r2SCAN+U predicts that CaMg14NiO16 [Pmmm] has a largest spin moment within a sphere of 1.66 μB.

r2SCAN meta-GGA predicts that BaRuO4 [P2_1/c] has a largest spin moment within a sphere of 0.79 μB and a best other order less best altermagnet of -4.3 meV per magnetic atom.

r2SCAN meta-GGA gives Cs2CrTe3O12 [R-3m] a largest spin moment within a sphere of 1.65 μB.

r2SCAN meta-GGA predicts that LaFeSi2 [Cmcm] has a largest spin moment within a sphere of 2.28 μB.

r2SCAN+U+rVV10 gives Fe2SbI8 [Cm] a largest spin moment within a sphere of 3.80 μB.

r2SCAN meta-GGA gives Fe5Sn7 [I4mm] a largest spin moment within a sphere of 2.64 μB.

r2SCAN meta-GGA predicts that ScVCu4Al2 [I4_1/amd] has a largest spin moment within a sphere of 1.74 μB.

r2SCAN+U gives AgCrF4 [Pmna] a largest spin moment within a sphere of 2.37 μB, a mean spin splitting in the top 1 eV of filled states of 0.038 eV, a mean spin splitting in the bottom 1 eV of empty states of 0.055 eV and a best other order less best altermagnet of 0.0 meV per magnetic atom.

r2SCAN+U gives ordered Zr0.5Ti0.5F3 [R-3m] a largest spin moment within a sphere of 1.38 μB.

r2SCAN+U predicts that TiVO3 [R-3] has a largest spin moment within a sphere of 2.05 μB.

r2SCAN meta-GGA predicts that AgIrO4 [P-1] has a largest spin moment within a sphere of 0.53 μB.

r2SCAN meta-GGA gives SrFe4As12 skutterudite a largest spin moment within a sphere of 1.16 μB.

r2SCAN+U gives SnMo(PO4)2 [C2/m] a largest spin moment within a sphere of 1.10 μB.

r2SCAN meta-GGA predicts that BaLa2IrO6(O2) [P2/m] has a largest spin moment within a sphere of 1.06 μB.

r2SCAN+rVV10 gives Cs2FeVS4 [Fddd] a largest spin moment within a sphere of 3.02 μB.

r2SCAN+rVV10 gives Tl3La2PuTe6 [C2/m] a largest spin moment within a sphere of 4.99 μB.

r2SCAN meta-GGA gives Zr2TiFe4As4 [Pm] a largest spin moment within a sphere of 2.62 μB.

r2SCAN meta-GGA predicts that VIrSi [Pnma] has a largest spin moment within a sphere of 1.80 μB, a mean spin splitting in the top 1 eV of filled states of 0.047 eV, a mean spin splitting in the bottom 1 eV of empty states of 0.060 eV, a largest spin polarisation of a current of 7 % and a best other order less best altermagnet of 37 meV per magnetic atom.

r2SCAN+U+rVV10 predicts that MnGe2Br6 [C2/m] has a largest spin moment within a sphere of 4.56 μB.

r2SCAN meta-GGA gives CaLaCu2O5 [P4/mmm] a largest spin moment within a sphere of 0.56 μB.

r2SCAN+U predicts that BaMo2O2(P2O7)2 [P2_1/c] has a largest spin moment within a sphere of 0.43 μB and a best other order less best altermagnet of -3.7 meV per magnetic atom.

r2SCAN+U predicts that SrCo3(P2O7)2 [P2_1/c] has a largest spin moment within a sphere of 2.65 μB, a mean spin splitting in the top 1 eV of filled states of 0.014 eV, a mean spin splitting in the bottom 1 eV of empty states of 0.005 eV and a best other order less best altermagnet of 0.9 meV per magnetic atom.

r2SCAN meta-GGA predicts that NpO(AsO4) [C2/c] has a largest spin moment within a sphere of 1.80 μB and a best other order less best altermagnet of -1.1 meV per magnetic atom.

r2SCAN+U+rVV10 predicts that MnF4 [Cmce] has a largest spin moment within a sphere of 2.35 μB, a mean spin splitting in the top 1 eV of filled states of 0.019 eV, a mean spin splitting in the bottom 1 eV of empty states of 0.002 eV and a best other order less best altermagnet of -0.1 meV per magnetic atom.